{"compound": "xenon (Xe)", "space_group": "Im-3m, No. 229", "method": "LDA", "structural energy difference ΔE relative to the fcc phase [meV per atom]": 12.08}